Formula  Symmetry  System  Functional  Remark  Result
monoclinic V₂Mo₃O₁₄  P2₁/m  point defect Cuᵢ  r²SCAN  may include the filling of a band  binding energy of an extra copper atom to the host lattice 0.37 eV
Ca5O4Te  P21/m  (10-3) surface  r²SCAN  -  γ_surf 0.48 J m-2
monoclinic Ba₂Ca(O₂)₃  C2/c  -  r²SCAN  -  G-modulus 40 GPa; Young modulus 103 GPa
monoclinic YZrRe₂Os₂ (100) surface  C2/m  -  r²SCAN  -  γ_surf 2.54 J m-2